DFT results

Formula, Symmetry, System, Theory, Calculated E_gap [eV]
hexagonal CrPdP, P-62m, up-up-down magnetic order, hybrid DFT (HSE06), 0.00